Within HSE06 hybrid DFT, AgAsS (Pnma) (remark: doubtful: it includes the strain energy of another functional's geometry) is found to have an enthalpy of formation of -0.1 eV per atom. Fe5GaAl4 (P4/mmm) was studied in MACE-MPA-0 (machine-learned potential), where its enthalpy of formation equals -0.3 eV per atom. RuBaO4 (P2_1/c) was studied in GGA-PBEsol, where its enthalpy of formation equals -1.7 eV per atom. ZnMg5Ca8 (Cmmm) was studied in MACE-MPA-0 (machine-learned potential), where its enthalpy of formation equals -0.1 eV per atom.